At the GW (G0W0 from r2SCAN) level, ordered Hf₀.₇₅Zr₀.₂₅O₂ (space group Cmmm, no. 65) shows a theoretical smallest direct gap of 5.070 eV.